Simulation summary

* clean TiN(100) surface, surface N atom (bonded to 5 Ti, and to C of the adsorbate; level with the adsorbate-free surface's top heavy atom) beside intact adsorbed COS, coverage 0.86 per nm²: r2SCAN+rVV10 distance from N to its nearest bonded Ti neighbour 2.20 Å, longest N–Ti bond 2.28 Å, N(surface)-C(adsorbate) bond distance 1.39 Å